First-principles data

Ba4PI5 (P-1), Se substituting for I (site 3 of 3), 1 in 15
functional: revPBE0
remark: doubtful
theoretical largest spacing between adjacent energy levels near the Fermi level: 2.064 eV

LiBC (lithium borocarbide) (P6_3/mmc, no. 194), (11-20)-oriented surface, film thickness 8.2 Å
functional: DFT (r2SCAN)
E_vac − E_CBM: 3.17 eV

WMo2Se2Te4 (P3m1, no. 156)
functional: DFT (r2SCAN)
theoretical largest spacing between adjacent energy levels near the Fermi level: 0.589 eV
theoretical highest occupied to lowest unoccupied eigenvalue gap: 0.589 eV

ScSbTe (I4/mmm), neutral N interstitial, 30-atom cell, from the pure elements
functional: DFT (PBEsol)
remark: doubtful
defect formation energy: 1.38 eV

Ti4N3 (Cmmm, no. 65), Mo replacing Ti (5-fold site), 1 out of 16
functional: DFT (r2SCAN)
unit-cell parameter a: 5.973 Å
b: 8.396 Å
lattice parameter c: 2.997 Å
average of the 5 shortest interatomic distances from the doping site: 2.178 Å
change in average atomic volume: 0.098 %

HgTeSe2, S replacing Se in a sheet, 1 out of 24
functional: hybrid DFT (HSE06)
E_vac − E_CBM: 3.70 eV

delafossite ScCuO2 (R-3m, no. 166), Mn replacing Sc, 1 out of 13
functional: DFT (r2SCAN)
energy of substitution: 4.86 eV

ThNiSi (I4_1md, no. 109)
functional: DFT-LDA
remark: doubtful: it includes the strain energy of another functional's geometry
formation enthalpy: -0.83 eV/atom

ordered ScSbSe0.5S0.5 (P4mm, no. 99)
functional: DFT (PBEsol)
enthalpy of mixing ΔH_mix from the P4/nmm end members ScSbS and ScSbSe: 9.301 meV/atom

Tl5BiTe4, (110) film, about 9 Å thick (on the ordered crystal's own axes)
functional: DFT (r2SCAN)
E_vac − E_CBM: 3.53 eV

Zr2VSe6 (R-3), sheet, 1 layer
functional: rVV10
energy of cleavage: 0.43 J/m²

Ti2InAl (P4/mmm)
functional: DFT (PBEsol)
θ_D from elastic constants: 435.0 K